First-principles data

r²SCAN gives PtNiBa$_{2}$Ge$_{6}$ in #38 an average distance from Pt to its 5 nearest neighbors of 2.553 Å. r²SCAN gives a neutral iridium vacancy (V$_{Ir}$) in Zn$_{2}$Co$_{2}$Ir$_{2}$TiZr in #115 (32 atoms/cell) (remark: doubtful: the result may have an error that comes from the set-up or the analysis) a mean outward displacement of first-shell atoms from the defect site of -0.039 Å. r²SCAN predicts that a neutral Bi vacancy (8-fold site) in HfZr2Ni4Bi4 in Fmm2 (33-atom cell, from the pure elements) has an E$_{form}$ of 4.6 eV. GGA-PBEsol predicts that a neutral cadmium vacancy (V$_{Cd}$) (site 3 of 3) in ordered CdS$_{0.6}$Se$_{0.4}$ in #5 (30 atoms/cell) (remark: doubtful) has a total magnetic moment per cell of 0.430 Bohr magnetons and a highest spin moment of any atom of 0.049 Bohr magnetons.